Computed values

[WC] IrMoNbTi (space group #216), using the TiTaNbIr cell parameters: calculated bandgap = 0.00 eV
[rVV10] SSe3Ta4Ti4 (space group #107): calculated bandgap = 0.00 eV
[RPA@r²SCAN] AlIrLiZr (space group #216) (remark: doubtful: it includes the strain energy of another functional's geometry): E_form = -0.73 eV per atom
[DFT (r2SCAN)] CdS2Sn (space group #156), using the SnHgS2 cell parameters (remark: doubtful): mean Fermi velocity ⟨v_F⟩ = 3.696 10⁵ m/s